Calculated properties

r2SCAN meta-GGA gives zinc at the copper position (next to 8 Al and 3 Ni) in trigonal Ni2Cu4Al9 [P-3m1, no. 164] (on 1 of 12 sublattice sites) an average DOS within approximately ±0.4 eV of the Fermi level of 0.218 states/eV per atom.